Calculated properties

| compound | symmetry | method | result |
|---|---|---|---|
| Pd$_{13}$Ga$_2$ | P$\bar{1}$ | r2SCAN | Pd 4d projected DOS at the Fermi level (states/eV per Pd atom) 1.19; Ga 4s projected DOS at the Fermi level (states/eV per Ga atom) 0.082; Ga 4p projected DOS at the Fermi level (states/eV per Ga atom) 0.17 |
| NbRuRhPt | Pmmm | r2SCAN | N(E$_F$) with SOC 0.46 per eV per atom; spin-orbit-corrected cohesive energy E$_{coh}$ 6.27 eV per atom |